- monoclinic HfO₂, (Y_Hf + Hᵢ) complex, charge +1, spin 1/2, about C1 symmetry, nucleus: O with 3 Hf at 2.06 to 2.16 Å, 2.64 Å from the atom with the most spin: r²SCAN on HSE06 geometries quadrupole coupling eQVzz/h of ¹⁷O -1.72 MHz, net spin on the atom (in its Voronoi cell) 0.110 electrons
- alpha-Al₂O₃ (#167), (Y_Al + Oᵢ) complex, charge +1, spin 1/2, about C1 symmetry, nucleus: O with 1 O at 1.32 Å, 2 Al at 1.90 to 2.09 Å and 1 Y at 2.44 Å, 1.32 Å from the atom with the most spin: r²SCAN on HSE06 geometries quadrupole coupling eQVzz/h of ¹⁷O -14.8 MHz, net spin on the atom (in its Voronoi cell) 0.261 electrons
- monoclinic ZrO2 (P21/c), Ti on Zr's site next to interstitial O, charge +1, spin 1/2, about C1 symmetry, nucleus: O with 1 O at 1.35 Å and 3 Zr at 2.20 to 2.78 Å, part of the defect and with the most spin: PBEsol on HSE06 geometries (remark: the sign means little, as η is near 1) quadrupole coupling eQVzz/h of ¹⁷O 12.1 MHz